{"formula": "SiO2(101) (α-cristobalite, 4.9 single silanols/nm²)", "case": "band of the Hf-O stretch of OH bonded to Hf (mixed with the motion of the slab's own bonds; Hf-O stretch of O bonded to Hf and Si; 2 modes per cell) at the reacting site after the step O-HfI3* + H2O → O-HfI2(OH)* + HI (earlier: HfI4 binds at O-H and loses I as HI), cell area 1.6 nm²", "xc": "rev-vdW-DF2", "remark": "the product may have lower forms", "mean length of the stretching bonds [Å]": 1.985}